Simulation summary

Task: estimate the r²SCAN+U result for ZnMn6O7 in R3.
Answer: formation energy -1.92 eV/atom

Task: estimate the r²SCAN+rVV10 result for Cd4HgTe5 in R3m.
Answer: formation energy -0.44 eV/atom

Q: What does r2SCAN meta-GGA give for the (110) surface of CuMn2 in Immm?
A: The surface energy is 1.64 J/m2.

Task: estimate the r2SCAN meta-GGA result for Mo3Co in Pm-3n.
Answer: formation energy 0.11 eV/atom